Simulation summary

hexaindium heptasulfide [No. 11], hole carriers
functional: r²SCAN with spin–orbit coupling
remark: The undoped crystal's own electrons and holes change the coefficient by 10 μV/K or more up to 10¹⁸ per cm³ at 600 K and up to 10¹⁹ at 900 K, and the second set's often at heavier doping and lower temperature too. Those values, of which some even have their sign reversed, hang on the gap, and on giving electrons and holes the same relaxation time. r2SCAN usually makes a gap too narrow. HSE06 gives these bands a gap of 0.81 eV
Seebeck coefficient S at T = 600 K and doping concentration 1e+21 cm⁻³: 37 μV/K

FeRuIrGe [No. 216]
functional: r2SCAN
bulk modulus B0: 244 GPa

Sb (0001) coating on BaO-ended BaZrO3 (001)
functional: r²SCAN+rVV10
interface distance d_int: 3.33 Å

aluminum vanadate [No. 2], silicon-on-vanadium substitution, 2i site at (0.2, 0.1, 0.84), under the growth conditions most favorable for the defect
functional: r²SCAN with HSE06 band edges
remark: further charges may be stable
formation energy E_f of the defect with charge 0 for a Fermi level at the top of the valence band: 1.61 eV
formation energy E_f of the defect with charge -1 for a Fermi level at the top of the valence band: 3.50 eV

VRuAs [No. 216]
functional: HSE06 with spin–orbit coupling
thermoelectric power of the undoped crystal at 600 K with density-of-states scattering: -32 μV/K
thermoelectric power of the undoped crystal at 900 K with density-of-states scattering: 54 μV/K

monoclinic zirconia, complex of a nitrogen-on-oxygen substitution and a calcium-on-zirconium substitution
functional: HSE06
remark: Ca_Zr–N_O(+5) may not be converged; the host may rearrange around Ca_Zr(0)
pairing energy for Ca_Zr⁰ + N_O⁵⁺ → (Ca_Zr–N_O)⁵⁺ (isolated defects minus complex): 1.13 eV

NiAlIrO6 [No. 163]
functional: r²SCAN+U
nickel electric field gradient (Vzz): 0.18 ×10²¹ V/m²
magnitude of the Ni quadrupole coupling constant: 0.717 MHz
highest NQR transition frequency for Ni: 0.359 MHz
aluminum electric field gradient (Vzz): 0.19 ×10²¹ V/m²

Pd8Au2Sn [C2/m], 197Au Mössbauer spectrum
functional: r2SCAN
nuclear quadrupole splitting of Au: 0.10 mm/s
gold electric field gradient (Vzz): 0.86 ×10²¹ V/m²
quadrupole asymmetry parameter for gold: 0.85